{"compound": "O15Pb5Ti3Zr2", "space_group": "Pmm2, no. 25", "system": "p-type carriers", "method": "r²SCAN + SOC", "peak relaxation-time-normalized power factor at 600 K with S at least 100 μV K⁻¹ in absolute value [×10¹⁰ W/(m K² s)]": 14}
{"compound": "Co2Hf2Ir", "space_group": "P4/mbm, no. 127", "method": "r2SCAN", "Neel temperature [K]": 205}
{"compound": "ABW-type AlCsO4Si", "system": "temperature: 300 K", "method": "r2SCAN", "lattice thermal conductivity [W/m-K]": 2.3, "lattice thermal conductivity without isotope scattering [W/m-K]": 2.3, "lattice thermal conductivity κ_L for 100 nm grains [W/m-K]": 2.1, "thermal diffusivity due to phonons [mm²/s]": 1.3, "anharmonic phonon linewidth as a percentage of phonon frequency (weighted by heat capacity)": 3.6}
{"compound": "AuPtTi", "space_group": "P4/nmm, no. 129", "system": "197Au Mössbauer spectrum", "method": "r2SCAN", "Mössbauer quadrupole splitting of gold [mm/s]": -1.81, "V_zz(Au) [×10²¹ V/m²]": -17.1, "η_Q(Au)": 0.00}
{"compound": "Pt5Ga3", "space_group": "Cmmm", "method": "r2SCAN", "lowest volume plasmon energy E_p [eV]": 17.46, "hyperbolic spectral bandwidth Δ(ħω) [eV]": 0.00}
{"compound": "O9Tc2V", "space_group": "Cmc21, no. 36", "method": "r2SCAN", "minimum spin-wave velocity [km s⁻¹]": 0.51}
{"compound": "AlB2Ir5Zr2", "space_group": "P4/mbm, no. 127", "method": "r2SCAN", "V_zz(B) [×10²¹ V/m²]": -0.28, "B NQCC (absolute value) [MHz]": 0.273, "B NQR frequency ν_NQR (highest line) [MHz]": 0.137}
{"compound": "HfPt9Y2", "space_group": "P4/mmm, no. 123", "method": "r2SCAN", "V_zz(Hf) [×10²¹ V/m²]": -3.64, "Hf NQCC (absolute value) [MHz]": 297, "Hf NQR frequency ν_NQR (highest line) [MHz]": 63.6}
{"compound": "Hf3Pt2Zr2", "space_group": "C2/m, no. 12", "method": "r2SCAN", "V_zz(Pt) [×10²¹ V/m²]": 33.6, "η_Q(Pt)": 0.46}
{"compound": "monolayer HfSe3 stacked on monolayer PtSe2", "method": "r²SCAN+rVV10", "potential step due to the interface dipole [eV]": -0.13}
{"compound": "SrCa2Cu", "space_group": "P4/mmm", "method": "r2SCAN", "N_4d(E_F) of Sr in states/(eV·Sr atom)": 0.30, "N_3d(E_F) of Ca in states/(eV·Ca atom)": 0.44, "N_3d(E_F) of Cu in states/(eV·Cu atom)": 0.045}
{"compound": "AsBaCrO6", "space_group": "P312, no. 149", "method": "r²SCAN+U", "rms vibrational amplitude of oxygen in the c direction at 298 K [Å]": 0.094, "u_rms,⊥c(O, 298 K) [Å]": 0.090}